First-principles data

amorphous Si₃N₄ with F and NH surface densities of 4.3 and 4.3 nm⁻², respectively, tetrakis(dimethylamido)hafnium adsorbed, surface cell area 1.16 nm², p = 10 Pa
functional: transition-state theory on optB88-vdW//r2SCAN+rVV10
remark: not checked against measurements; one patch of a glass that a learned potential made; the slab has a lower form
log10 of the equilibrium fractional coverage by the intact molecule, ignoring reactions (250 °C): -4.9

α-cristobalite SiO2(101) with 4.9 NH2 per nm², MoCl5 adsorbed, 1.63 nm² cell, gas at 10 Pa
functional: transition-state theory on rev-vdW-DF2//r2SCAN+rVV10
remark: not checked against measurements; the slab has a lower form; the surface is metastable, as it has a lower form
log10 of the equilibrium fractional coverage by the intact molecule, ignoring reactions (250 °C): -1.4

bare (110) face of tungsten, tetrakis(ethylmethylamido)hafnium adsorbed on a full inhibitor layer of acetic acid (bound by AcOH → C2H3O2* + ½ H2; 7.4 per nm²), surface cell area 1.48 nm², p = 10 Pa
functional: transition-state theory on r2SCAN+rVV10
remark: not checked against measurements; with estimated vibrations
log10 of the equilibrium fractional coverage by the intact molecule, ignoring reactions (250 °C): -10.9